DFT results

* CsY2H7 (space group Cmmm): HSE06 volume 16.9 Å³/atom